## amorphous InGaZnO₄ quenched at 270 K/ps, O atom (bonded to 2 In and 1 Zn; 3.25 Å from the defect) at interstitial H (charge +1; as a hydroxyl; nearest metals Ga at 2.5 Å, In at 2.7 Å, Zn at 3.0 Å, In at 3.2 Å and Ga at 3.6 Å)
HSE06 on r2SCAN geometries results
remark: such values missed their lab check; a learned potential made the glass
quadrupole coupling C_Q of ¹⁷O: 5.87 MHz